{"formula": "Ga₄SiO₄", "sg": "I-4", "xc": "HSE06 hybrid DFT", "computed E_gap [eV]": 2.2}
{"formula": "MgAl₂Se₄", "sg": "I-42m", "case": "ε_biax = -1.5% in the (001) plane", "xc": "QSGW", "computed Eg (direct) [eV]": 4.193}
{"formula": "La₂NiAg", "sg": "R3m", "xc": "HSE06 hybrid DFT", "E_form [eV atom⁻¹]": -0.2}
{"formula": "HgInSbSe", "sg": "R3m", "xc": "PET-OMAD-S (machine-learned potential)", "incompressibility [GPa]": 44}
{"formula": "BaSrCaAs₂", "sg": "Cmc2₁", "xc": "r2SCAN meta-GGA", "softest optical mode frequency at q = 0 (negative if unstable) [cm^-1]": 54.11, "one-third of the trace of the high-frequency dielectric tensor": 7.009, "mean long-wavelength refractive index": 2.647}
{"formula": "Al₂O₃", "sg": "R3m", "case": "under biaxial strain of +2.4% in the (10-10) plane, other dimensions fixed", "xc": "DFT-LDA", "computed Eg (direct) [eV]": 3.842, "measured": "unstrained Al2O3 (α, R-3c): band gap = 8.8 eV (300 K)"}
{"formula": "Ti₂VMoN₂", "sg": "Imm2", "case": "-3% uniaxial deformation along [001]", "xc": "HISS+SOC", "average DOS within approximately ±0.2 eV of the Fermi level [states/eV per atom]": 0.391}
{"formula": "LaNi2Ga2", "sg": "I4/mmm", "xc": "MACE-MPA-0 (machine-learned potential)", "remark": "doubtful: the cell is unstable against strain in DFT", "elastic constant C11 [GPa]": 117.0, "elastic constant C12 [GPa]": 38.09, "elastic constant C13 [GPa]": 58.80, "elastic constant C33 [GPa]": 102.2, "elastic constant C44 [GPa]": -5.75}
{"formula": "TaNbCTe₂", "sg": "C2/m", "xc": "r2SCAN+D3(BJ)", "E_form [eV atom⁻¹]": -0.6}
{"formula": "YAg₂Si₂", "sg": "I4/mmm", "xc": "PET-OMat-S (machine-learned potential)", "elastic constant C44 [GPa]": 55.32, "Poisson's ratio νH in the Hill approximation": 0.287, "polycrystalline longitudinal sound velocity [km/s]": 5.022, "polycrystalline transverse sound velocity [km/s]": 2.746, "Debye temperature ΘD from the average sound velocity [K]": 344.1}
{"formula": "BaAgCuSi", "sg": "R3m", "xc": "DFT (PBEsol)", "average DOS within approximately ±0.2 eV of the Fermi level [states/eV per atom]": 0.431, "Fermi-surface average of vF [10⁵ m/s]": 5.814, "isotropic shear modulus μ (Hill approximation) [GPa]": 25.24, "E_Hill [GPa]": 66.03, "elastic constant C11 [GPa]": 115.7, "elastic constant C12 [GPa]": 42.11}
{"formula": "Gd2Si2O7", "sg": "C2/m", "case": "+0.75% biaxial strain in the (100) plane", "xc": "mTASK", "largest on-site spin moment [Bohr magnetons]": 6.773}